Calculated properties

AgZnGaTe3 (space group P1)
functional: DFT (r2SCAN)
volume: 30 Å³ per atom

In3Te4 (space group R-3m), substitutional Al on the In site (Al_In) (site 1 of 2), on 1 of 12 sublattice sites
functional: optPBE-vdW
remark: doubtful
density of states within about 0.4 eV of the Fermi level: 0.299 states/eV per atom

(001) Nb6Mo5Cu surface (space group Immm), t_film = 6.7 Å
functional: DFT-PBEsol
surface energy: 3.0 J/m²

(100) V5Pd7 surface (space group C2/m), t_film = 8.1 Å
functional: MEAM (force field)
surface energy: 2.2 J/m²

ScGeTe3 (space group P21/m)
functional: DFT (LDA)
volume: 28 Å³ per atom

(110) La5SnTe4 surface (space group I4/m), t_film = 14.4 Å
functional: HSE03
work function: 2.7 eV

magnesium oxide (space group Ibam), substitutional P on the O site (P_O) (site 2 of 3), on 1 of 24 sublattice sites
functional: AK13
net spin moment of the cell: 1 μB
largest spin moment on one atom: 0.365 μB

Pt2Au13 (space group P-1), neutral Au vacancy (site 4 of 7), 30-atom cell
functional: DFT (r2SCAN)
density of states within about 0.4 eV of the Fermi level: 0.303 states/eV per atom

La6CuAuAl6Si4 (space group P-62m)
functional: hybrid DFT (HSE06)
remark: doubtful: it includes the strain energy of another functional's geometry
energy of mixing from La3CuAl3Si2 and La3AuAl3Si2 in the P-62m structure: -1.361 meV/atom

LaIrSb (space group P31m), neutral Ir monovacancy (V_Ir) (next to 6 La and 3 Sb), 27-atom host supercell
functional: DFT-PBEsol
density of states within about 0.4 eV of the Fermi level: 0.499 states/eV per atom

(001) PtCu3Zn surface (space group C2/m), t_film = 16.5 Å
functional: DFT (r2SCAN)
work function: 4.2 eV

VTl2F4 (space group I4/mmm)
functional: BEEF-vdW
net magnetic moment: 0.4 μB per atom

Mo4SSe4Te3 (space group Cm), neutral S antisite on the Mo site (S_Mo) (next to 2 Se and 4 Te), 24-atom supercell, elemental reference states
functional: rVV10
formation energy: 3.1 eV

(100) ZrMn2B2 surface (space group I4/mmm), t_film = 11.8 Å
functional: HISS
net magnetic moment: 1.4 μB per atom

IrGe4 (space group P3121), substitutional Pt on the Ir site (Pt_Ir), on 1 of 6 sublattice sites
functional: r2SCAN+SOC
density of states within about 0.4 eV of the Fermi level: 0.197 states/eV per atom

Mg3Au2In2Ge2 (space group Cm)
functional: hybrid DFT (HSE06)
theoretical band gap: 0.0 eV